Ti₆Sb₂H in P-4m2 by r²SCAN -> density 6.12 g/cm³, energy above competing phases 21 meV/atom, cohesive energy 4.41 eV/atom, states at Fermi level 0.80 per eV per atom
MnFeTe₂ in Pna2₁ by r²SCAN+rVV10 -> density 5.18 g/cm³, energy above competing phases 118 meV/atom, cohesive energy 3.56 eV/atom
HfZrCo₆B₄ in P6/mmm by PBE -> density 8.95 g/cm³, energy above competing phases 14 meV/atom, cohesive energy 6.22 eV/atom, states at Fermi level 0.52 per eV per atom
BaNiC2 in P4/mmm by r²SCAN+rVV10 -> density 4.37 g/cm³, energy above competing phases 38 meV/atom, cohesive energy 5.73 eV/atom, states at Fermi level 0.13 per eV per atom
GeAs₄Se in P3m1 by r²SCAN+rVV10 -> density 5.51 g/cm³, energy above competing phases 31 meV/atom, cohesive energy 3.24 eV/atom, states at Fermi level 0.09 per eV per atom
MoI3 in P63/mcm by r²SCAN+rVV10 -> density 5.48 g/cm³, cohesive energy 2.96 eV/atom
chromium(II) fluoride in P4/nbm by PBE -> density 2.53 g/cm³, energy above competing phases 138 meV/atom, cohesive energy 4.36 eV/atom [experiment: CrF2 (P21/c): cohesive energy 4.75 eV per atom (heats of formation); CrF2 (monoclinic, P21/c): density 3.79 g/cm³]
Co₃F₈ in P2 by r²SCAN+U -> density 4.06 g/cm³, energy above competing phases 45 meV/atom
BaMnO₂ in P3₁21 by r²SCAN+U -> density 5.32 g/cm³
magnesium cyanamide in R-3m, nonmagnetic calculation by r²SCAN+rVV10 -> density 2.48 g/cm³, cohesive energy 5.57 eV/atom
Hf(SeO3)2 in P21/c by PBE -> density 4.72 g/cm³, energy above competing phases -74 meV/atom, cohesive energy 5.06 eV/atom
RbCuCrF₆ in Pnma by r²SCAN+rVV10 -> density 4.26 g/cm³, energy above competing phases -16 meV/atom, cohesive energy 4.31 eV/atom